Calculations on Mo2Hf2CN (Cmmm) with DFT (PBE) yield a density of electronic states g(E) within roughly 0.2 eV on either side of the Fermi level of 0.599 states/eV per atom. Calculations on HfWTe4 (P3m1) (under an applied pressure of 6 GPa) with r2SCAN meta-GGA yield a density of electronic states g(E) within roughly 0.2 eV on either side of the Fermi level of 0.323 states/eV per atom.